Computed values

Q: What does HISS give for ZrNb₂Si₂C₅ (P3m1, No. 156)?
A: The average DOS within approximately ±0.4 eV of the Fermi level is 0.213 states/eV per atom.

Q: What does HSE06 give for a neutral hafnium vacancy defect (Vac_Hf) in Ca₂HfIr₃ (P6₃/mmc, No. 194) (supercell size: 36 atoms)?
A: The average DOS within approximately ±0.4 eV of the Fermi level is 0.446 states/eV per atom.

Task: estimate the SCAN+rVV10 result for Hf₂TaMoSi₂ (Pmn2₁, No. 31).
Answer: average DOS within approximately ±0.4 eV of the Fermi level 0.276 states/eV per atom

Task: estimate the TM result for Hf2TiGe2 (C2/m).
Answer: average DOS within approximately ±0.4 eV of the Fermi level 0.657 states/eV per atom

Task: estimate the r2SCAN result for HfAuAl (P-6m2) (remark: doubtful).
Answer: average DOS within approximately ±0.4 eV of the Fermi level 0.451 states/eV per atom

Task: estimate the PBEsol result for a neutral palladium interstitial (Pdᵢ) in Zr₂Pt₃PdSi₄ (P4̄m2, No. 115) (supercell size: 40 atoms).
Answer: average DOS within approximately ±0.4 eV of the Fermi level 0.426 states/eV per atom

Task: estimate the r2SCAN result for a molybdenum-for-chromium substitution (Mo_Cr) in La₂CrAl₃ (P6₃/mmc, No. 194) (1 of 6 replaced).
Answer: average DOS within approximately ±0.4 eV of the Fermi level 0.593 states/eV per atom, spin polarization ratio near the Fermi energy -3.90 %, total magnetic moment per cell 15.39 μ_B and largest single-site spin moment (m_max) 3.704 μ_B

Q: What does HISS give for a neutral Mg vacancy (site 4 of 4) in Mg3Y2 (P4/mmm) (40-atom cell)?
A: The average DOS within approximately ±0.4 eV of the Fermi level is 0.659 states/eV per atom.

Task: estimate the HSE06 result for BaIr (P6₃/mmc, No. 194).
Answer: average DOS within approximately ±0.4 eV of the Fermi level 0.980 states/eV per atom

Q: What does r2SCAN give for Ba4Mg4PbGe3 (I4mm)?
A: The average DOS within approximately ±0.4 eV of the Fermi level is 0.126 states/eV per atom, the Hill-averaged shear modulus G_H is 23.70 GPa, the Hill-averaged Young's modulus is 57.63 GPa, the formation energy referenced to the P4/nmm phases of BaMgPb and BaMgGe is 14.18 meV/atom, the Poisson's ratio (Voigt–Reuss–Hill average) is 0.216 and the longitudinal sound speed in the polycrystalline material is 3.648 km s⁻¹.

Q: What does r2SCAN+rVV10 give for Sr₃ZrAl₂O₉ (P3̄m1, No. 164)?
A: The average DOS within approximately ±0.4 eV of the Fermi level is 0.541 states/eV per atom.

Q: What does r2SCAN give for a neutral arsenic interstitial (Asᵢ) in Ta₃As (P1, No. 1) (supercell size: 32 atoms)?
A: The average DOS within approximately ±0.4 eV of the Fermi level is 0.514 states/eV per atom.

Task: estimate the HSEsol result for a neutral copper antisite on the aluminum site (Cu_Al) (8-fold site) in Co₃CuAl₄ (P4/mmm, No. 123) (supercell size: 32 atoms).
Answer: average DOS within approximately ±0.4 eV of the Fermi level 0.200 states/eV per atom

Task: estimate the BEEF-vdW result for a neutral gallium vacancy defect (Vac_Ga) (next to 3 Pd, 2 Rh and 6 Ti) in Ti₂RhPdGa₂ (P6̄m2, No. 187) (supercell size: 36 atoms).
Answer: average DOS within approximately ±0.4 eV of the Fermi level 0.653 states/eV per atom

Task: estimate the PBEsol result for a neutral palladium antisite on the tin site (Pd_Sn) in Pd₂CuSn (P4/mmm, No. 123) (supercell size: 32 atoms).
Answer: average DOS within approximately ±0.4 eV of the Fermi level 0.339 states/eV per atom

Q: What does r2SCAN give for Sc₄P₃Te (P6₃/mmc, No. 194)?
A: The average DOS within approximately ±0.4 eV of the Fermi level is 0.264 states/eV per atom.

Task: estimate the PBEsol result for a neutral hydrogen interstitial (Hᵢ) in BaCo₂Ga₉ (P6/mmm, No. 191) (supercell size: 24 atoms).
Answer: average DOS within approximately ±0.4 eV of the Fermi level 0.229 states/eV per atom

Task: estimate the r2SCAN result for LaYAu₈Ag₄ (P4/mmm, No. 123).
Answer: average DOS within approximately ±0.4 eV of the Fermi level 0.440 states/eV per atom and formation energy referenced to the I4/mmm phases of LaAu₄Ag₂ and YAu₄Ag₂ 1.027 meV/atom

Task: estimate the AM05 result for a neutral yttrium antisite on the aluminum site (Y_Al) in YAlSn₂ (P4/mmm, No. 123) (supercell size: 32 atoms).
Answer: average DOS within approximately ±0.4 eV of the Fermi level 0.482 states/eV per atom

Task: estimate the BEEF-vdW result for ordered TiCo₂Ga₀.₅Al₀.₅ (P4/mmm, No. 123).
Answer: average DOS within approximately ±0.4 eV of the Fermi level 0.513 states/eV per atom, spin polarization ratio near the Fermi energy 56.89 % and largest single-site spin moment (m_max) 0.615 μ_B

Task: estimate the r2SCAN result for Ti₃MnFe₂ (P4/mmm, No. 123).
Answer: average DOS within approximately ±0.4 eV of the Fermi level 0.457 states/eV per atom, spin polarization ratio near the Fermi energy -49.65 % and largest single-site spin moment (m_max) 1.475 μ_B

Task: estimate the TM result for YPt₉Ga₂ (P4/mmm, No. 123).
Answer: average DOS within approximately ±0.4 eV of the Fermi level 0.566 states/eV per atom

Task: estimate the HSE06 result for Ba₂AgIn₂ (C2/m, No. 12).
Answer: average DOS within approximately ±0.4 eV of the Fermi level 0.462 states/eV per atom

Q: What does r2SCAN-L give for a neutral H interstitial in La2AlGe2 (P4/mbm) (30-atom cell)?
A: The average DOS within approximately ±0.4 eV of the Fermi level is 0.490 states/eV per atom.